formula & space group & system & theory & result \\
\hline
Ga5In4Zn & P1, No. 1 & - & PBEsol & cell length a 5.707 angstrom; b-axis length 6.551 angstrom; c 6.745 angstrom \\
chalcopyrite copper aluminum telluride & - & Pb(Cu), on 1 of 8 sublattice sites & r²SCAN & cell length a 6.141 angstrom; c 12.14 angstrom; average distance from the impurity site to the 4 nearest atoms 3.055 angstrom; volume change per atom 4.471 % \\